Simulation summary

Ga3Al3Sb2PAs3 [Cm], -1.5% uniaxial strain along [100]; HSE06 hybrid DFT; calculated band gap: 1.4 eV